Computed values

We ran ωB97M-V//ωB97X-D3(BJ) on gaseous YEt2(OH) (name: diethyl(hydroxo)yttrium) and found that its Y 5s weight in the excess-electron MO of the rearranged anion is 40 %, its Y 4d weight in the excess-electron MO of the rearranged anion is 18 %, its residual weight of the rearranged anion's excess-electron orbital after projection onto the occupied free-atom shells is 35 % and its RMS orbital radius r$_{rms}$ of the additional electron in the rearranged negative ion is 2.9 angstrom.